Computed values

Interstitial P in 4H-SiC in P63mc (4H polytype, charge +3) was studied in PBEsol (remark: from a small supercell, whose images affect the defect strongly; the force constants are rough), where its longitudinal force constant ΦL(P–C) for the 3 C atoms nearest to P equals 9.4 eV/Å², its longitudinal force constant ΦL(P–Si) for the 3 Si atoms nearest to P equals 8.6 eV/Å² and its bond-stretching force constant k between P and its 4th through 6th closest Si atoms equals 9.1 eV/Å².